First-principles data

We ran HSE06 on an O vacancy with added H near the interface of amorphous Al2O3 on bixbyite In2O3(001) (4.7 Å into the bixbyite In2O3 from interface 1) (remark: one site in one model; the passivant doesn't stay bonded at the defect; its depth differs with its charge; this method missed its lab check) and found that its transition level above valence band of bixbyite In2O3 (+3/+1) is 2.16 eV.